Calculated properties

## Sc$_{2}$SnTe$_{4}$ (C2/m), mobile electrons
HSE06 + spin-orbit coupling results
Seebeck coefficient at 900 K (doping 1e+18 per cm³): -72 μV/K
Seebeck coefficient at 900 K (doping 1e+19 per cm³): -171 μV/K
Seebeck coefficient at 900 K (doping 1e+20 per cm³): -246 μV/K
Seebeck coefficient at 900 K (doping 1e+21 per cm³): -96 μV/K

## Sr$_{2}$BiGaSe$_{5}$ (Cmc2$_{1}$), at 300 K
r²SCAN+rVV10 results
lattice thermal conductivity (a): 2.3 W/(m K)
lattice thermal conductivity (b): 0.76 W/(m K)
lattice thermal conductivity (c): 0.95 W/(m K)

## MgMn2Ge4O12 (C2)
r²SCAN+U and HSE06 results
elastic constant (C46): -9.5 GPa

## LaY7O12 (I212121), at 600 K
r²SCAN results
lattice thermal conductivity within one 100 nm grain (a): 3.1 W/(m K)
lattice thermal conductivity within one 100 nm grain (b): 2.9 W/(m K)
lattice thermal conductivity within one 100 nm grain (c): 3.0 W/(m K)